First-principles data

r2SCAN+rVV10 run on perovskite CaTiO3 with 1 Mg for Ti and 2 Nb for Ti in 8 formula units, lowest arrangement found, stress-free, space group P1 (remark: not checked against measurements) finished: effective number of nearest neighbors around Ti = 5.8, maximum atomic displacement of Ti relative to its ideal position = 0.12 Å, average Mg bond length = 2.049 Å, length of the shortest bond to any magnesium atom = 2.030 Å, effective number of nearest neighbors around Mg = 6, maximum atomic displacement of Mg relative to its ideal position = 0.01 Å
PBEsol on HSE06 geometries run on beta-Ga2O3 (C2/m), defect pair of a Li substitutional on Ga and a Ca substitutional on Ga, charge 0, spin 1/2, on the Ga site with 4 O at a mean 1.84 Å and the Ga site with 6 O at a mean 2.00 Å, about C1 symmetry, nucleus: Ga with 4 O at 1.79 to 2.00 Å, 2.77 Å from the atom with the most spin (remark: the isotropic part lacks core polarization) finished: isotropic hf interaction constant a of ⁶⁹Ga = -28.6 MHz, ⁶⁹Ga anisotropic hyperfine parameter b (A∥ = a + 2b) = 1.53 MHz